DFT results

Within DFT (PBEsol), MgFeSiO4 in Imm2, orthorhombic is found to have a formation enthalpy of -2.3 eV per atom.

Within HSE06 hybrid DFT, PbAuCl2F in Cmme is found to have a mean atomic volume of 26 Å³ per atom.

Within r²SCAN+rVV10, GeO2 in P2/m is found to have a net magnetic moment μ of 0.0 Bohr magnetons per atom.

CsMn2Zn2Sb3 in P63/mmc, hexagonal was studied in r²SCAN+rVV10, where its highest magnetic moment on any atom equals 4.14 Bohr magnetons, its net magnetization equals 0.00 T and its ferromagnetic stabilization energy relative to the lowest competing magnetic order equals -184.7 meV per magnetic atom.

Within r2SCAN meta-GGA, BaAlSi in P-6m2, hexagonal is found to have a mass per unit volume of 3.82 g/cm3, a decomposition energy (negative if stable) of -30 meV/atom, a cohesive energy of 3.90 eV per atom and a Fermi-level density of states of 0.46 per eV per atom.

Within r²SCAN+U, SrMo2O4 in P21/m is found to have a calculated smallest direct gap of 3.10 eV.

Within DFT (PBE), Sr3SeCl4 in P21/m, monoclinic is found to have a mass per unit volume of 3.28 g/cm3, a decomposition energy (negative if stable) of 30 meV/atom and a cohesive energy of 4.04 eV per atom.

Sc3NiC4 in Immm, orthorhombic was studied in r2SCAN meta-GGA, where its formation enthalpy equals -0.5 eV per atom.

Within r²SCAN+rVV10, C2F in P-3m1, trigonal is found to have a mean atomic volume of 7 Å³ per atom.

Within the learned potential PET-OMATPES, at its own relaxed structure and not DFT's, HfCrB4 in Cmmm is found to have a V_0 (MLIP-relaxed structure) of 8.83 Å³ per atom, a MLIP formation energy (MLIP-relaxed structures) of -0.723 eV per atom and a formation energy with respect to competing phases, with relaxations and energies from the same ML interatomic potential of 27 meV/atom.

LiBiTe2 in R-3m, rhombohedral was studied in rev-vdW-DF2, where its mean atomic volume equals 29 Å³ per atom.

LiBiBr6 in P312 was studied in HSEsol, where its mean atomic volume equals 33 Å³ per atom.

Within HSE06 hybrid DFT, Fe5Se6 in C222, orthorhombic is found to have a calculated bandgap energy of 1.6 eV.

hexagonal close-packed Tc was studied in r2SCAN meta-GGA, where its formation enthalpy equals 0.0 eV per atom.

Within r²SCAN+rVV10, Tl2HgTe4 in I-42d, tetragonal is found to have a net magnetic moment μ of 0.0 Bohr magnetons per atom.

W2FeB6 in R-3m, rhombohedral was studied in r2SCAN meta-GGA, where its formation enthalpy equals -0.2 eV per atom.

NaFeF4 in Cmmm was studied in HSE06 hybrid DFT, where its HSE06 band gap reduction on ferromagnetic spin alignment equals 0.27 eV and its HSE06 band gap in the ferromagnetic state equals 4.42 eV.

MnVO3 in Cc, monoclinic (double counting: following, kelvin: 600) was studied in PBEsol+DMFT at 600 K, paramagnetic, where its calculated energy gap of the paramagnetic state from dynamical mean-field theory equals 0.3 eV and its largest screened local moment along one axis from paramagnetic DMFT equals 4.8 Bohr magnetons.

Within HSEsol, RbAgSe2 in P4/mbm, tetragonal is found to have a calculated smallest direct gap of 1.70 eV, a mass per unit volume of 4.99 g/cm3 and a decomposition energy (negative if stable) of 134 meV/atom.

Within HSE06 with spin-orbit coupling, TlSbTe2 in R-3m, rhombohedral is found to have a calculated bandgap energy of 0.0 eV.

Gd2C6P in P-3m1, trigonal was studied in r2SCAN meta-GGA, where its mass per unit volume equals 5.81 g/cm3, its cohesive energy equals 6.82 eV per atom and its Fermi-level density of states equals 0.18 per eV per atom.

CdMnO2 in R-3m, rhombohedral was studied in r²SCAN+U, where its calculated smallest direct gap equals 0.24 eV.

Rb4RuO4 in C2/m, monoclinic was studied in r2SCAN meta-GGA, where its calculated smallest direct gap equals 0.79 eV.

Within r2SCAN meta-GGA, U2Mo in Fmmm, orthorhombic is found to have a calculated bandgap energy of 0.0 eV.